Compound, Space group, Theory, Result, experiment
orthorhombic lithium gallium selenide, -, hybrid DFT (HSE06), calculated minimum direct band gap 3.26 eV, "band gap 3.65 eV (single crystal, 298 K)"
CaZnWO5, C2/m, DFT (r2SCAN), ρ 4.53 g/cc; ΔE vs. competing phases 149 meV atom⁻¹; atomisation energy per atom 5.63 eV per atom, -